Computed values

Compound; Symmetry; System; Method; Remark; Maximum zone-center phonon frequency (no LO-TO splitting) [cm⁻¹]
Pt2AuAl; P4/mmm; constrained to the Pt2CuAl lattice; DFT-HSE06; without LO-TO splitting; 257
W2MoSi; P4_2/mmc; -; DFT-PBEsol; without LO-TO splitting; 339